Simulation summary

Crystal	Symmetry	Case	Functional	Remark	Electron band mass [m_e]
CsCN	Pmmn	-	PBEsol	doubtful	1.02
GeSi13	Cm	+0.8% uniaxial strain parallel to [010]	r2SCAN	-	0.26
SnSSe	P63mc	-	r2SCAN	-	0.34
BaPdO3	P63mc	-	TASK	-	2.11